Computed values

- 4-atom manganese cluster supported on monolayer PtSe2 in the 1T phase, lowest-energy isomer identified, without surface reaction: HSE06+D3(BJ)//r2SCAN+rVV10 (remark: the same calculation in r2SCAN+rVV10 missed its lab check; rests on an intact structure that is metastable against reacting with the surface; its magnetic state differs between methods) binding energy per atom relative to free atoms (positive = bound) 1.76 eV, fragmentation energy, N → 2 + 2 atoms, both fragments adsorbed 0.25 eV
- reaction H2* + Cl* → HCl* + H* on Co/Si-terminated CoSi(100) precovered with 8.5 Cl per nm², supercell area of 1.17 nm²: RPBE//rev-vdW-DF2 (remark: the surface itself rearranges; the barrier may be too high, as the path starts above the reactants' lowest state) activation energy of the reverse reaction from the separately adsorbed products 1.89 eV
- the reaction RuO(OH)* → RuO2* + H* on Al/Ru-terminated RuAl(110): rev-vdW-DF2 O-H bond length in the transition state (breaking bond) 1.36 angstrom, imaginary frequency of the transition state (magnitude, rigid slab) 1238 cm⁻¹, net atomic Bader charges summed over the adsorbate in the transition state -1.82 e, ΔE_ZPE‡ for the forward reaction -0.20 eV
- one additional Cl atom incorporated in an amorphous Ta50Si20N30 matrix, in one cell, at the most stable site, with nearby atoms Ta 2.48, Ta 2.48, Ta 2.55, N 2.75, N 2.78, N 2.81, Ta 2.89, Ta 3.04 Å away, without zero-point energy: RPBE on rescaled r2SCAN geometries (remark: not checked against measurements; a site's energy may be too low, if the glass itself settled; a most stable site has a host atom moved to another place, and a lower one may have been missed; a learned potential made the glass) solution energy per atom at the most stable site relative to Cl2 gas 0.57 eV
- bare Co(0001), C atom (in C4O4W; bonded to O and W; one of 3 alike) of the adsorbed product of the step W(CO)5* → W(CO)4* + CO* (earlier: W(CO)6 dissociates at its bond to CO), coverage 1.19 per nm²: r2SCAN+rVV10 (remark: the product may have lower forms) bond distance R(C–O) 1.14 angstrom, bond distance R(C–W) 2.01 angstrom, vertical offset Δz from the highest non-H atom of the pre-adsorption surface 4.0 angstrom
- glassy In2O3, O atom (bonded to 4 In; 2.59 Å from the defect) at interstitial H (charge -1; as H on metal; nearest metals In at 1.9 Å, In at 2.0 Å, In at 2.9 Å, In at 3.3 Å and In at 3.4 Å): r²SCAN (remark: such values missed their lab check; a learned potential made the glass; the structure isn't a minimum in HSE06; usually not the lowest form at this charge) ¹⁷O QCC (C_Q) 2.57 MHz, η (EFG) 0.35
- NiCp(NO) adsorbed on Ni-terminated δ-Ni2Si(100) (axes b < a < c) precovered with 3.8 Cl per nm², supercell area of 1.05 nm²: rev-vdW-DF2 (remark: this method missed its lab check on clean surfaces; the layer rearranges into a higher form than its reference, and a lower one may exist; an adsorbate's ring lies on the surface, and has nearly left its metal) adsorption energy E_ads (negative = bound) -2.55 eV, adsorption energy penalty vs. the clean surface (positive = weaker binding) 0.38 eV
- amorphous multicomponent oxide with In, Ga and Zn cations in a mole ratio of 2:3:1, Zn atom (bonded to 4 O; 3.73 Å from the defect) at interstitial H (charge -1; as a hydroxyl; nearest metals Zn at 2.4 Å, Ga at 2.6 Å, In at 2.7 Å, In at 2.8 Å and Ga at 3.0 Å): r²SCAN (remark: not checked against measurements; a learned potential made the glass; it may ionize in a larger cell; metals trap two of the electrons, and in HSE06 such forms are almost never as stable as charge +1; without the cell's charged background, about 0.2 eV higher per unit of positive charge; with the core hole its sign may differ) ΔEB(Zn 1s, initial state) with respect to the pristine-film Zn average -0.56 eV, Zn 1s BE shift (initial state only, same atom, defective minus pristine) -0.06 eV
- ZrN in Fm-3m, Sc migration by the vacancy mechanism, on Zr's site, paired with a vacancy of Zr: r²SCAN net atomic charge of Sc from Bader analysis, lowest-energy state 1.79 e, local magnetic moment on Sc in the most stable configuration 0 μ_B, ΔV_rel (ground state) -4.6 Å^3, closest Sc-N contact in the lowest-energy structure 2.22 angstrom
- reaction C6H6* → cyclo[CCHCHCHCHCH]* + H* on Si-terminated tetragonal WSi2(112) precovered with 14.5 Si per nm², supercell area of 1.24 nm²: optB88-vdW//rev-vdW-DF2 (remark: the same calculation in rev-vdW-DF2 missed its lab check on clean surfaces' barriers; the surface itself rearranges; the layer rearranges into a lower form than its reference; the search may have missed a lower arrangement of the layer) activation energy of the reverse reaction from the separately adsorbed products 1.83 eV
- non-crystalline HfO2 carrying 6.7 OH per nm² of surface, surface O atom (bonded to H and Hf, and to Hf of the adsorbate; accepting an H bond from O, donating an H bond to O; 2.3 Å below the adsorbate-free surface's top heavy atom) beside the adsorbed product of the step O-H* + O-Hf(C5H5)(NMe2)2* → (O)2Hf(C5H5)(NMe2)* + HNMe2 (earlier: HfCp(NMe2)3 binds at O-H and loses NMe2 as HNMe2), coverage = 0.84/nm2: PBEsol ΔSCF on r2SCAN+rVV10 geometries (remark: its lab check passed, but had no case like this; one small patch, and a learned potential made the glass; the product may have lower forms) binding energy Eb of the oxygen 1s level with respect to the vacuum level of the surface without adsorbates (calibrated to one measured line) 536.01 eV, binding energy offset of the oxygen 1s photoemission peak from the substrate's own peak 1.50 eV
- BN in F-43m, Si on B's site next to Si on B's site, in its lowest form at each charge: HSE06 (remark: the pair may not be bound; not checked against measurements) (2+/1+) thermodynamic transition level above the valence band edge 4.04 eV, pressure coefficient of ε(+2/+1) − EV -1 meV/GPa, pressure coefficient of EC − ε(+2/+1) 4 meV/GPa
- the gas-phase protolysis NbH3Cp2 + HCOOH → NbH2(HCOO)Cp2 + H2: r2SCAN-D4//ωB97X-D3(BJ) (remark: the same calculation in ωB97M-V missed its lab check on activation energies) activation enthalpy ΔH‡ at 298 K for the singlet pathway from isolated reactants 80.8 kJ/mol
- Ni3Si in No. 221, Cl at an interstitial site, P_Cl2 = 1 bar, solid solution only, compounds not considered: r²SCAN (remark: not checked against measurements; the small cell strains the interstitial, raising its energy) base-10 logarithm of the solid solubility of chlorine at 100 °C in atoms per matrix atom -93.3, base-10 logarithm of the solid solubility of chlorine at 400 °C in atoms per matrix atom -53.4, base-10 logarithm of the solid solubility of chlorine at 800 °C in atoms per matrix atom -34.9
- dissociation of adsorbed Si3H8 into adsorbed SiH3SiHSiH3 and H on the Cl-covered, Si-terminated NbSi2(10-12) surface (9.1 Cl nm⁻²), supercell area of 1.53 nm²: rev-vdW-DF2 (remark: this method missed its lab check on clean surfaces' barriers; the layer has a lower arrangement that the search missed; the barrier may be too high, as the path starts above the reactants' lowest state; the surface itself rearranges; the layer rearranges into a higher form than its reference, and a lower one may exist; the search may have missed a lower arrangement of the layer; may include a further rebuilding of the surface) apparent activation energy relative to the gas-phase reactant 1.63 eV
- single H trapped at an O vacancy in amorphous Ga–Sn–O with an Ga:Sn cation ratio of 1:1: DD-PBE0 (remark: a learned potential made the glass; not checked against measurements) reaction energy per H for filling the vacancy with H from H2(g), standard deviation over sites (q = 0 empty, q = +1 filled, EF at CBM) 0.56 eV, reaction energy per H for filling the vacancy with H from H2(g), standard deviation over sites (q = +2 empty, q = +1 filled, EF at CBM) 0.66 eV